Calculated properties

At the vdW-DF2 level, Co₅Cu [No. 189] (+3.6% strain along [1-100], no Poisson relaxation) shows a net magnetic moment μ of 1.35 μB per atom.

According to MACE-MPA-0 (machine-learned potential), Fe₄PbSi₃ [No. 146] has a formation energy of -0.01 eV per atom.

At the DFT (PBEsol) level, Mn2CoNi [Pmmm] shows a mean atomic volume of 10.6 Å³/atom.

At the PET-MAD-S 1.6 (machine-learned potential) level, HfZrNbN₃ [No. 107] shows an incompressibility of 225 GPa.